Compound  Symmetry  Functional  Shear modulus (Hill average) [GPa]  Young's modulus (Hill average) [GPa]  Poisson's ratio (Hill average)  Longitudinal speed of sound in a polycrystal [km/s]  Transverse speed of sound in a polycrystal [km/s]  Elastic Debye temperature [K]
Cu1 Ta2 W5  #6  MACE-MPA-0 (machine-learned potential)  85.53  232.1  0.357  4.700  2.218  294.6